| Compound | Symmetry | System | Method | Remark | Result |
|---|---|---|---|---|---|
| Pt3TaSe8 | P-3m1 | neutral point defect Pt_Se (site 1 of 4), pure-element reservoirs, 36-atom supercell | HSE06+D3(BJ) | doubtful: it includes the strain energy of another functional's geometry | defect formation energy 2.0 eV |
| Cu4Ag5 | R3 | - | r2SCAN meta-GGA | - | lattice constant a 4.817 Å; lattice constant c 19.94 Å |